First-principles data

Formula, Symmetry, Functional, Total (electronic + ionic) dielectric constant
diarsenic pentasulfide (As2S5), "Fdd2, orthorhombic", DFT (PBEsol), 10